compound  symmetry  system  theory  remark  result
GaAs  F-43m  As vacancy at the antiphase boundary on (110), after sliding sideways from the ideal structure, charge +1, relative to its site in the bulk  PBEsol on rescaled r²SCAN geometries (VASP)  not checked against measurements; the reference site may not be converged  site energy at 1.1 Å from the fault center with 1 As and 3 Ga neighbors -0.750 eV; E_site at d = 3.0 Å from the fault center (next to 4 Ga) -0.214 eV
cubic germanium  Fd-3m  Ag interstitial at the (111) CTB, charge state +1, relative to its most stable bulk site  HSE06 on r²SCAN geometries (VASP)  not checked against measurements  E_site at d = 0.0 Å from the fault center (next to 6 Ge) -0.226 eV
hexagonal silicon carbide  P6_3mc  one B atom replacing one Si atom at the (0001)-plane stacking fault SF(4,1), 4H, Zhdanov symbol read toward the Si-face, q = -1, referenced to its hexagonal site in bulk on the low-energy side of the polar stacking fault  r²SCAN (VASP)  not checked against measurements; uncertain by about 0.005 eV from the potential step across the fault  E_site at d = 0.3 Å from the fault center (cation-face side, cubic layer) -0.014 eV; E_site (cubic stacking, 2.2 Å from the fault midplane toward the anion face) 0.048 eV; site energy at 2.8 Å from the fault center toward the cation face (hexagonal stacking) -0.054 eV; E_site (cubic stacking, 4.7 Å from the fault midplane toward the anion face) 0.106 eV; E_site (cubic stacking, 9.8 Å from the fault midplane toward the anion face) 0.107 eV